tetragonal CdPbN$_2$ [I-42d, no. 122] / PBEsol / atomic volume 16.8 Å³ per atom
cubic Mg$_6$ZrO$_8$ [Fm-3m, no. 225] / rigid-ion Morse (force field) / atomic volume 10.9 Å³ per atom